Computed values

[r²SCAN molecular dynamics] amorphous HfO2 with 6.7 OH per nm², then modified (added HCl: 0.8 per nm²), recoil ejection of H2O from the surface, whole H2O group kicked along the outward surface normal, 1 O–Hf bond to the surface, group's O atom 0.73 Å below the topmost atom, 1.19 nm² cell, 0 K (remark: not checked against measurements; a learned potential made the glass): outward kinetic energy left to the H2O once it has escaped (estimated after a recoil of 2.051 eV) = 0.18 eV, outward kinetic energy left to the H2O once it has escaped (estimated after a recoil of 3.418 eV) = 1.53 eV